According to r2SCAN, the (123) surface of Ti5VIr6 (Immm) has a work function φ of 4.4 eV.
According to r2SCAN, Rh2Cu3 (R-3m) has a shear modulus G of 88 GPa and an elastic modulus of 231 GPa.
According to r2SCAN, the (10-12) surface of CdAs2O6 (P-31m) has a H2O adsorption energy at a metal or metalloid cation site of -1.07 eV, a CO adsorption energy at a metal or metalloid cation site of -0.52 eV and an adsorption energy difference (CO minus H2O) at a metal or metalloid cation site of 0.55 eV.
According to r2SCAN, AgZn2AlSe4 (I-4) has a D_calc of 5.10 g/cm^3, an energy relative to competing phases of 21 meV atom⁻¹ and an E_coh per atom of 3.21 eV/atom.
According to HSE06, Rb3InAs2 (Ibam) has a theoretical smallest direct gap of 1.06 eV.
According to r2SCAN, ZnInPS (R3m) has an enthalpy of formation of -0.6 eV/atom.
At the r2SCAN+rVV10 level, sodium at an interstitial site (Na_i) in MgHg2Cd2Te5 (I-4m2) shows a relaxation volume of one Na interstitial of 24.2 Å^3 and a M_tot(host cell + one Na atom) − M_tot(host cell) of 0.00 μ_B.
According to r2SCAN, Gd2AgIn3 (Pmm2) has a shear modulus G of 43 GPa and an elastic modulus of 105 GPa.
According to r2SCAN, B2 ScAl(110) surface (Pm-3m) has a surface energy γ of 1.3 J/m².
At the r2SCAN level, Co17Ni12 (I-43m) shows a net spin moment of 1.4 μ_B/atom.
At the LDA level, ScZnGa2 (P4/mmm) shows a shear modulus G of 70 GPa and an elastic modulus of 171 GPa.
At the HSE06 level, wurtz-stannite Cu2MgSiSe4 shows a theoretical band gap Eg of 2.1 eV.
According to r2SCAN+rVV10, Sr4As2O (I4/mmm) has a D_calc of 4.52 g/cm^3, an energy relative to competing phases of -44 meV atom⁻¹ and an E_coh per atom of 4.27 eV/atom.
According to r2SCAN, ZnSnBi2 (I-42d) has a D_calc of 7.20 g/cm^3, an energy relative to competing phases of 45 meV atom⁻¹, an E_coh per atom of 2.26 eV/atom and a DOS at the Fermi level of 0.05 per eV per atom.
At the HSE06 level, Li2MnN2 (P-3m1) shows a theoretical smallest direct gap of 2.08 eV.
At the r2SCAN level, Sc15CrC8 (P3m1) shows a cell volume per atom of 18 Å^3/atom.
At the r2SCAN+rVV10 level, La5CS4 (I4/m) shows an enthalpy of formation of -2.0 eV/atom.
According to r2SCAN, La2Pt4ZnSi3 (P-4m2) has a net spin moment of 0.0 μ_B/atom.
According to r2SCAN+rVV10, Hf10In3Sb3 (Fmm2) has a surface energy of the most stable facet and termination of 1.39 J/m² and a WF of the most easily formed facet in its most stable termination of 4.25 eV.
At the r2SCAN+rVV10 level, Tb5Se4 (R-3m) (remark: 4f levels left out) shows a theoretical band gap Eg of 0.0 eV.
According to r2SCAN, Cu3Au-type La3In (remark: the magnetic order is undecided) has a maximum local magnetic moment of 0.20 μ_B, a magnetization of 0.08 T, an absolute spin polarisation at the Fermi level of 16 % and an energetic preference for ferromagnetism over the lowest-lying alternative ordering of 1 meV per magnetic atom.
According to r2SCAN, Hf15Sn (P-6m2) (no spin) has a cell volume per atom of 22 Å^3/atom.
According to r2SCAN, CsAlO2 (Fd-3m) has a net spin moment of 0.0 μ_B/atom.
At the r2SCAN+rVV10 level, 2H-AgCoO2 shows a net spin moment of 0.0 μ_B/atom.